DFT results

Q: What does rev-vdW-DF2 give for an ordered monolayer of the alcohol C4H10O (R-OH → RO* + ½ H2, R = butyl) on bare Ni(111) (3.85 molecules per nm², 1 per cell) (remark: not checked against measurements; uncertain by about 0.2 μB)?
A: The m_spin(coated FM slab) − m_spin(uncoated FM slab) is 0.2 μB per molecule.

Q: What does rev-vdW-DF2 give for an ordered monolayer of the phosphonic acid C12H11O3P (R-PO(OH)2 → RPO3H* + ½ H2, R = biphenyl-4-yl) on pristine (0001) facet of Co (areal density 3.81 nm⁻², 2-molecule supercell) (remark: not checked against measurements; uncertain by about 0.2 μB)?
A: The m_spin(coated FM slab) − m_spin(uncoated FM slab) is -0.1 μB per molecule.